DFT results

## GeSeTh (I4/mmm, #139)
r2SCAN meta-GGA results
bulk modulus: 94 GPa

## SrCa4S5 (C2/m)
r2SCAN meta-GGA results
gap slope with pressure: -37.9 meV/GPa
calculated gap slope with log volume: 2.24 eV
calculated least direct gap slope with log volume: 1.36 eV
hydrostatic bulk modulus: 59.1 GPa

## MgGa2S4 (C2/c)
r2SCAN meta-GGA results
energy of formation: -1.08 eV/atom

## Tl2Cu3PdF12 (C2)
r²SCAN+U results
energy of formation: -1.83 eV/atom

## Al6PdZr2 (P-3m1, #164)
r2SCAN meta-GGA results
states at the Fermi level: 0.23 per eV per atom

## Br2Hg3Sb2 (P-1, #2)
r²SCAN+rVV10 results
electrons per atom (filled shells, Hg 5d): 9.9
band centre from the valence band top (filled shells, Hg 5d): -7.31 eV
electrons per atom (filled shells, Sb 5s): 1.9
band centre from the valence band top (filled shells, Sb 5s): -9.28 eV
electrons per atom (filled shells, Sb 5p): 3.5
band centre from the valence band top (filled shells, Sb 5p): -2.91 eV

## NTlYb3 (Pm-3m, #221)
r2SCAN meta-GGA results
nearest neighbours (Yb–N): 2.40 Å
nearest neighbours (Yb–Tl): 3.39 Å

## FeGa2Pd (P4/mmm, #123)
r2SCAN meta-GGA results
plasma frequency: 4.21 eV
rms Fermi velocity: 5.40 ×10⁵ m/s
resistivity times mean free path: 15.7 ×10⁻¹⁶ Ω m²
lowest plasma frequency: 2.77 eV
highest plasma frequency: 4.77 eV
resistivity times mean free path along best axis: 12.4 ×10⁻¹⁶ Ω m²

## Ni5Zn4 (I4/mmm)
r2SCAN meta-GGA results
shear modulus: 65.6 GPa
Young's modulus: 173 GPa
Poisson ratio: 0.32
density: 8.82 g/cm³
hydrostatic bulk modulus: 161 GPa
universal anisotropy index: 1.7

## LaNi3B (Imma)
r2SCAN meta-GGA results
colour CIELAB (L*): 81
colour CIELAB (a*): 0.00
colour CIELAB (b*): 8
colour CIELAB (C*): 8

## B4Rh5Sc2 (Fmmm, #69)
r2SCAN meta-GGA results
interband ε2 (3 eV): 12
interband ε2 (5 eV): 8.7

## Zn(NO3)2 (R-3)
r2SCAN meta-GGA results
elastic constant (C11): 70.0 GPa
elastic constant (C12): 29.9 GPa
elastic constant (C13): 28.0 GPa
elastic constant (C33): 94.1 GPa
elastic constant (C44): 13.9 GPa
elastic constant (C14): -4.3 GPa